compound & case & functional & remark & unrelaxed removal energy of neutral Cl (all atoms fixed) [eV] \\
\hline
initially bare Si(100), with buckled dimers (p(2×2)), then modified (added HCl: 3.4 per nm²) & recoil ejection of Cl from the surface, kick along the outward normal to the Cl atom, which has 1 Cl-Si bond to the surface and is outermost, 1.18 nm² cell at 0 K & r2SCAN+rVV10 on r2SCAN geometries & the same calculation in r2SCAN missed its lab check on differences between elements' cohesive energies & 4.22 \\